Calculated properties

According to PBEsol, GdZnTl (P63/mmc) (+0.8% biaxial strain in the (0001) plane) has a lattice constant a of 4.715 Å, a lattice constant c of 7.084 Å, a density of 10.40 g/cm³, a mean distance to the nearest neighbour of 2.897 Å, a shortest distance from Tl to its first shell of neighbours of 2.722 Å and a longest distance from Tl to its first shell of neighbours of 2.722 Å.